Computed values

Crystal; Space group; System; Theory; Remark; Substitution energy [eV]
In2Ga5P4As3; Cm; Sn substituting for Ga (site 2 of 5), 1 in 10; DFT-PBEsol; doubtful; 1.35
Mo5RuPtAl; Pmm2, #25; silver on the platinum site (Ag_Pt), 1-in-4 replacement; WC; doubtful: it includes the strain energy of another functional's geometry; 2.07
Mg6Rh2Pd; P-3m1, #164; tin on the magnesium site (Sn_Mg) (next to 3 Mg, 1 Pd and 3 Rh), 1-in-24 replacement; DFT-PBEsol; -; -0.41
Ba4SrGaAl5; P-6m2; Zn substituting for Ga, 1 in 4; hybrid DFT (HSE06); -; 0.54
alpha-Ti3C2Si; -; niobium on the silicon site (Nb_Si), 1-in-8 replacement; DFT-PBEsol; -; 2.31
Ti2Pt; I4/mmm; Co substituting for Pt, 1 in 9; r²SCAN+rVV10; -; 1.77
PdGeS3; C2/m, #12; silicon on the germanium site (Si_Ge), 1-in-6 replacement; DFT (LDA); doubtful: it includes the strain energy of another functional's geometry; -0.94
Sr3ScIn12; P4/mmm, #123; lead on the indium site (Pb_In) (site 3 of 5), 1-in-24 replacement; DFT (r2SCAN); doubtful: it includes the strain energy of another functional's geometry; -0.06
Ba2Au4Sn3Sb; C222, #21; calcium on the barium site (Ca_Ba), 1-in-6 replacement; SG4; doubtful: it includes the strain energy of another functional's geometry; 0.74
Au3AgSn3; R-3, #148; cadmium on the silver site (Cd_Ag), 1-in-4 replacement; DFT-PBEsol; -; -0.07
CuSn2GaO4; C2/m, #12; fluorine on the oxygen site (F_O) (next to 1 Ga and 3 Sn), 1-in-16 replacement; r²SCAN+rVV10; -; 0.24
Ga2SeS; -; Bi substituting for Se in a sheet, 1 in 8; hybrid DFT (HSE06); -; 2.68
SrP2; P21/c, #14; antimony on the phosphorus site (Sb_P) (site 2 of 3), 1-in-24 replacement; DFT-PBEsol; -; 0.62
Zr4O; Pm-3m, #221; sulfur on the oxygen site (S_O), 1-in-7 replacement; MACE-MPA-0 (machine-learned potential); -; 3.36
A15 Ta3Au; Pm-3n; W substituting for Ta, 1 in 24; r²SCAN+rVV10; -; 0.54
Sc4CS3; I4/mmm; Cl substituting for S (site 2 of 2), 1 in 12; DFT (r2SCAN); -; 1.56